We ran HSE06 on r2SCAN+rVV10 geometries on Li/Hf co-doped rocksalt GaN with 8.33% Li and 16.7% Hf on the cation sites (stress-free, Ga36Hf8Li4N48 SQS supercell, one configuration) (remark: the same calculation in r2SCAN+rVV10 missed its lab check) and found that its relative energy (wurtzite phase = 0) is 515.8 meV per formula unit.
We ran optB86b-vdW on r2SCAN geometries on Cd_Ta in TaB2 [P6/mmm, hexagonal] (remark: not checked against measurements) and found that its solution energy of Cd relative to bulk Cd and bulk Ta is 4.40 eV.
When an O atom (of a hydroxyl; neighbours Ga at 1.86 Å (which has 4 O), Zn at 2.02 Å (5 O); H at 0.969 Å; 0.97 Å from the defect) at interstitial H (charge +1; as a hydroxyl; nearest metals Ga at 2.3 Å, Zn at 2.5 Å, Ga at 2.5 Å, Ga at 2.5 Å and Zn at 2.8 Å) in non-crystalline In–Ga–Zn oxide with [In]:[Ga]:[Zn] = 1:4:1 (broadened by 1 eV, energy scale aligned to the experimental peak of ZnO) is calculated with r2SCAN with a full core hole (remark: not checked against measurements; a learned potential made the glass), the X-ray absorption cross-section σ at O K-edge peak 1 of 3 is 1.62 Mb, the absolute height of the 2nd of 3 peaks in the oxygen K-edge absorption spectrum is 0.79 Mb and the O K-edge XAS peak height (absolute cross section, 3rd of 3 peaks) is 0.68 Mb.
We ran r2SCAN+rVV10 on an In atom (bonded to 3 C, and to O of the surface) of intact adsorbed InMe3 on (0001) surface of β-Si3N4 with OH and NH coverages of 6.0 and 6.0 nm⁻² (adsorption density 0.67 nm⁻²) (remark: the surface is metastable, as it has a lower form) and found that its distance from In to its nearest bonded C neighbour is 2.17 Å, its longest In–C bond length is 2.19 Å, its In(adsorbate)-O(surface) bond distance is 2.40 Å and its vertical position with respect to the top non-H surface atom prior to adsorption is 2.3 Å.
We ran DD-RSH-CAM on Ir_Nb in trigonal LiNbO3 and found that its minimum Ir–O interatomic distance in charge state -3 is 2.02 Å and its Ir displacement from the ideal lattice site, charge state -3 is 0.18 Å.
When the reaction Si-OH + H2S → Si-SH + H2O of one molecule with one Si-OH bond in amorphous SiO2 (OH/Si = 1/6, modeled as Si36O75H6) (at one 1.62 Å bond picked for a low product, with the attacked Si bonded to 4 O, and the leaving O to 1 H and 1 Si at an angle of 118° to the bond, in the product) is calculated with r2SCAN+rVV10 (remark: the glass is a bond-switching model), the net Bader charge of the silicon atom under attack is 3.12 e and the q_Bader(S of the molecule) is -0.72 e.
We ran RPBE on H at the Σ11 (332)[1-10] symmetric tilt grain boundary in fcc Cu (one solute atom per 1.20 nm²) (remark: only its sign in r2SCAN was checked against measurements) and found that its Rice-Wang change in work of separation per solute atom, solute left in its as-cleaved position (negative if embrittling) is -0.48 eV.
We ran rev-vdW-DF2 on an ordered monolayer of the thiol C4H10S (R-SH → RS* + H*, R = butyl, H* on a surface anion) on bare monoclinic ZrO2(001) (3.73 molecules per nm², 1 per cell) (remark: this kind of calculation missed its lab check; such changes were mostly too negative; the surface may rebuild to a lower form) and found that its ΔΦ (vacuum level shift, no band bending) is -0.45 eV.
We ran r2SCAN on HSE06 geometries on a nearest-neighbor Ga_Zn–Li_Zn pair in InGaZnO4 [P2/m, monoclinic] (Ga and Zn ordered in rows, charge +1, spin 1/2, about C1 symmetry, nucleus: In with 6 O at 2.15 to 2.26 Å, 3.11 Å from the atom with the most spin) (remark: the isotropic part lacks core polarization) and found that its ¹¹⁵In isotropic hyperfine constant is -16.1 MHz and its ¹¹⁵In dipolar hyperfine coupling T (A∥ = A_iso + 2T) is -0.47 MHz.
When a nearest-neighbor Ga_Si–Mg_Si pair in alpha-quartz SiO2 (charge 0, spin 1/2, about C1 symmetry, nucleus: Si with 4 O at 1.58 to 1.72 Å, 2.42 Å from the atom with the most spin) is calculated with DD-PBE0 on HSE06 geometries, the local spin population from Voronoi analysis is 0.001 electrons.
We ran LAK ΔSCF on r2SCAN geometries on a metal with a share of the trapped electrons at interstitial H (charge -1; with two electrons trapped on metals) in amorphous In-Ga-Zn oxide (In:Ga:Zn = 1:2:1) (remark: not checked against measurements; a learned potential made the glass; without the cell's charged background, about 0.2 eV higher per unit of positive charge; some sites may ionize in a larger cell; most sites include a lasting rearrangement of the glass; most sites are probably less stable than at charge +1) and found that its site-averaged In 3d CLS in 3-fold oxygen coordination (9 sites, site BE minus mean In BE in the defect-free film) is -0.33 eV, its site-averaged In 3d CLS in 4-fold oxygen coordination (13 sites, site BE minus mean In BE in the defect-free film) is -0.44 eV and its site-averaged In 3d CLS in 5-fold oxygen coordination (4 sites, site BE minus mean In BE in the defect-free film) is -0.40 eV.
We ran HISS on Pd on Cd's site in zinc-blende CdTe [F-43m] (net spin 3 μB at charge +1 and 2 μB at charge 0) (remark: from an extrapolated curve; such barriers missed their lab check, and real ones can be far lower) and found that its ΔEb for electron capture, q = +1 (classical, from potential energy curves along the configuration coordinate) is 1.96 eV.
When the reaction Cu(hfac)(cod)(g) + 1/2 [AlI3]2(g) + 10 H2(g) → CuAl(s) + cod(g) + CH3CCH(g) + C2H4(g) + 2 H2O(g) + 6 HF(g) + 3 HI(g) (cod: 1,5-cyclooctadiene, hfac: hexafluoroacetylacetonate) is calculated with ωB97M(2) with measured sublimation enthalpies and rev-vdW-DF2's formation energy of the solid (remark: the same calculation in ωB97M-V missed its lab check), the reaction enthalpy at 298 K is 0.63 eV.
We ran DFT (r2SCAN) on an In atom (with a share of the trapped electrons; neighbours O at 2.20, 2.20, 2.21 and 2.60 Å; nearest metal In at 3.06 Å; 1.67 Å from the defect) at an O vacancy (charge 0; the missing O was bonded to 2 In and 2 Zn; nearest metals In at 1.7 Å, Zn at 1.7 Å, In at 2.4 Å, Zn at 2.7 Å and Zn at 3.1 Å) in non-crystalline In–Ga–Zn oxide with [In]:[Ga]:[Zn] = 5:1:6 (remark: such values missed their lab check, which had only other elements; a learned potential made the glass) and found that its quadrupole coupling constant C_Q of ¹¹⁵In is -260 MHz and its EFG tensor asymmetry is 0.66.
We ran ωB97X-D3(BJ) on the gas-phase protolysis NiCp(NO) + CH3OH → Ni(CH3O)(NO) + CpH and found that its new H–C bond length in the second product is 1.11 Å and its second-product Mayer bond order for the newly created H–C bond is 0.92.
When a nearest-neighbor Bi_Ge–Ga_Ge pair in α-Ge (at the measured lattice, charge 0, atom: Ge with 1 Ga at 2.40 Å and 3 Ge at 2.44 Å, 2.4 Å from the defect) is calculated with r2SCAN ΔSCF (remark: such values missed their lab check; one k-point can split like atoms by about 0.3 eV), the Ge 2p core-level shift relative to the perfect crystal is -0.28 eV, the Ge 2p initial-state CLS vs. defect-free bulk is -0.26 eV and the ΔEB(Ge 2p) due to final-state effects (vs. the pristine host) is -0.02 eV.
When the band of the C-H stretch of CH3 bonded to N (the lower in wavenumber of 2 such; one mode per cell) at the reacting site after the step SiMe3(NMe2) → SiMe3* + NMe2* on Ru(0001) with 0.25 ML of O in hcp hollows, (2×2) (1.0 nm² per periodic cell) is calculated with DFT (PBEsol) (remark: the product may have lower forms), the average length of the bonds undergoing the stretching vibration is 1.156 Å.
When Cr_Sn in tetragonal rutile SnO2 (charge +1, spin 1/2, about D2h symmetry, nucleus: Cr with 6 O at 1.89 to 1.90 Å, part of the defect and with the most spin) is calculated with PBEsol on HSE06 geometries (remark: not checked against measurements; the ground state is unsure), the ⁵³Cr quadrupole coupling constant is -27.6 MHz.
We ran DD-PBE0 on HSE06 geometries on a nearest-neighbor Li_Ga–Zn_Ga pair in hexagonal GaN (charge -1, spin 1, about Cs symmetry, nucleus: N with 3 Ga at 1.91 to 1.92 Å and 1 Zn at 2.03 Å, 5.32 Å from the atom with the most spin) and found that its ¹⁴N Fermi contact hyperfine constant is 4.67 MHz, its ¹⁴N anisotropic hyperfine constant b (A∥ = a + 2b) is 2.25 MHz, its ¹⁴N NQCC is -0.37 MHz and its local spin population from Voronoi analysis is 0.084 electrons.
When an interstitially incorporated O2 molecule in amorphous gallium-zinc oxide (Ga:Zn molar ratio of 1:2) (charge -2, as a peroxide ion, with O bonded to Zn at 1.98 Å, Zn at 2.03 Å, and O bonded to Zn at 1.91 Å, Zn at 2.01 Å) is calculated with DFT (r2SCAN) (remark: a learned potential made the glass), the oxygen–oxygen bond length is 1.464 Å, the largest harmonic vibrational wavenumber with only the defect atoms free to move is 932 cm-1 and the mean Bader atomic charge QB of the specified O atoms is -0.70 e.
We ran DFT (r2SCAN) on a Ga atom (bonded to 5 O; 3.80 Å from the defect) at interstitial H (charge -1; as H on metal; nearest metals Ga at 1.5 Å, Ga at 2.4 Å, Ga at 3.1 Å, Ga at 3.2 Å and Ga at 3.3 Å) in amorphous Ga2O3 (remark: not checked against measurements; a learned potential made the glass; usually not the lowest form at this charge; without the cell's charged background, about 0.2 eV higher per unit of positive charge; with the core hole its sign may differ) and found that its initial-state ΔBE(Ga 1s) vs. the Ga mean in the defect-free film is -0.37 eV and its initial-state contribution to the Ga 1s binding energy shift, referenced to the same atom with no defect present is -0.26 eV.
When W_Si in TiSi [Pnma, orthorhombic] is calculated with DFT (r2SCAN) (remark: not checked against measurements), the solution energy of W relative to bulk W and bulk Si is 3.34 eV.
We ran LAK ΔSCF on r2SCAN geometries on an In atom (neighbours O at 2.10, 2.12, 2.22, 2.29 and 2.33 Å; H at 1.90 Å; nearest metal In at 3.25 Å; 1.9 Å from the defect) at interstitial H (charge -1; as H on metal; nearest metals In at 1.9 Å, In at 2.0 Å, Zn at 2.7 Å, Ga at 2.9 Å and In at 3.4 Å) in non-crystalline In–Ga–Zn oxide with [In]:[Ga]:[Zn] = 3:1:1 (remark: not checked against measurements; a learned potential made the glass; usually not the lowest form at this charge; without the cell's charged background, about 0.2 eV higher per unit of positive charge) and found that its In 3d core-level shift (CLS) from the mean In binding energy in the pristine film is -0.31 eV.
When the reaction cyclo[C(C)CHCHCHCH]* → CHCHCHCHCC* on Rh(100) is calculated with rev-vdW-DF2 (remark: not checked against measurements), the reaction energy with each species adsorbed separately is 0.12 eV.
We ran ωB97M-V//ωB97X-D3(BJ) on the gas-phase dissociation S(OH)(OtBu)⁺ → S(OH) + OtBu⁺ (rearranged) (remark: not checked against measurements) and found that its energy change on dissociation at 0 K is 0.71 eV.
When initially bare 4H-SiC(11-20), after adsorbing 0.9 O per nm² (1.07 nm² cell) is calculated with r2SCAN+rVV10 (remark: a rebuilt layer, which a real surface needn't reach; this coverage is unstable against its neighbours, or a lower structure was missed; this method missed its lab check on level shifts), the modification-induced vacuum level shift, measured against the potential deep inside the slab is -0.06 eV.
When a nearest-neighbor C_O–La_Zr pair in HfZrO4 [Pc, monoclinic] (C1-symmetry defect of charge +1 at a 4-fold coordinated oxygen site, polar orthorhombic structure with alternating (001) layers of hafnium and zirconium) is calculated with RPBE at r2SCAN's lattice (remark: the structure may be metastable in r2SCAN), the interatomic distance d_C–O from the defect C, averaged over 2 adjacent O atoms is 1.512 Å.
We ran HSE06 ΔSCF on r2SCAN+rVV10 geometries on a surface Hf atom (bonded to 6 O and H; 0.9 Å below the adsorbate-free surface's top heavy atom; one of 2 alike) beside intact adsorbed trisilylamine on clean monoclinic HfO2(-111) slab (adsorption density 0.76 nm⁻²) (remark: its lab check passed, but had no case like this; its calibration, in a metal, may not carry over; at best metastable, as a reacted form is lower; less sure for a transition metal in a compound) and found that its Hf 4f7/2 core-level binding energy (CLBE, from the surface's pre-adsorption vacuum level, aligned to one measured peak) is 21.62 eV.
When an O vacancy with added F near the interface of Al2O3 on Ga-terminated GaAs(001) (0.1 Å into the amorphous Al2O3 from interface 1, the upper cation-terminated (001) face of GaAs against Al2O3) is calculated with HISS (remark: one site in one model; includes a wider rearrangement of the stack; a lower structure may be missing; not checked against measurements), the binding energy relative to an isolated F atom (positive if bound) with the Fermi level at the valence band maximum of GaAs is 3.73 eV and the E_bind(F) (isolated-atom reference, exothermic positive, EF at midgap of GaAs) is 4.54 eV.
When F_As in Al4Sb3As [P-43m, cubic] (chemically ordered alloy, growth conditions giving the lowest formation energy, Δμ(F) = -5.22 eV, Δμ(As) = -1.22 eV with respect to elemental F and As) is calculated with r2SCAN+rVV10 with HSE06 band edges (remark: not checked against measurements), the E_f(q = +2, EF = E_VBM) is 2.08 eV, the E_f(q = +1, EF = E_VBM) is 2.65 eV, the E_f(q = 0, EF = E_VBM) is 2.92 eV, the E_f(q = -1, EF = E_VBM) is 4.22 eV, the E_f(q = -2, EF = E_VBM) is 5.41 eV and the defect formation energy E^f for a mid-gap Fermi level is 2.92 eV.
When interstitial C in HfSiO4 [I41/amd] (in the lowest form on its migration path) is calculated with DFT (r2SCAN) (remark: a rival form or path lies close; an unsure charge correction; not checked against measurements), the ΔV_rel (q = +4, EF = EV) is 9.8 Å3 and the relaxation volume ΔV_rel of the +4 charge state, Fermi energy at the conduction band edge is 25.7 Å3.
We ran DFT (r2SCAN) on an In atom (bonded to 6 O; 2.60 Å from the defect) at interstitial H (charge +1; as a hydroxyl; nearest metals Ga at 2.5 Å, In at 2.5 Å, In at 2.6 Å, In at 2.6 Å and In at 3.1 Å) in a-InGaO (In:Ga = 3:1) (remark: not checked against measurements; a learned potential made the glass; without the cell's charged background, about 0.2 eV higher per unit of positive charge; with the core hole its sign may differ) and found that its initial-state ΔBE(In 1s) vs. the In mean in the defect-free film is 0.07 eV and its initial-state contribution to the In 1s binding energy shift, referenced to the same atom with no defect present is 0.09 eV.